First-principles data

r²SCAN+rVV10 run on Ir(111)-(2×2) with 0.25 ML of O in fcc sites, surface Ir atom (bonded to 9 Ir, and to O of the adsorbate; 1.2 Å below the adsorbate-free surface's top heavy atom) beside reacted H2O2 (split into 2 × OH (on Ir)), coverage 0.98 per nm² (remark: other products may be lower) finished: shortest bond length Ir-Ir = 2.66 Å, longest bond length Ir-Ir = 2.81 Å, bond length Ir-O (to the adsorbate) = 2.01 Å